Task: estimate the r2SCAN, from the Fermi surface result for Ni<sub>3</sub>Ba<sub>2</sub>P<sub>3</sub>H (space group P4/mmm).
Answer: mean plasma frequency 4.17 eV

Task: estimate the r2SCAN, from the Fermi surface result for Y<sub>2</sub>C<sub>2</sub>I (space group C2/c).
Answer: mean plasma frequency 2.84 eV